DFT results

GGA-PBEsol predicts that rock-salt cesium fluoride has an orientationally averaged effective hole mass (harmonic average) of 1.820 m_e.
r2SCAN+rVV10 predicts that SnPb3O4 (space group I4mm) has an orientationally averaged effective hole mass (harmonic average) of 3.407 m_e.